DFT results

We ran rev-vdW-DF2 on AlH(CH₃)₂/Al₃Ta(110) (Al termination, CH₃O precoverage 8.6 nm⁻²) (cell cross-section 1.4 nm^2) (remark: the layer has a lower arrangement that the search missed; a rough estimate, and no saddle; the path's top lies elsewhere) and found that its energy to press the molecule through the layer, relative to the gas is 0.82 eV.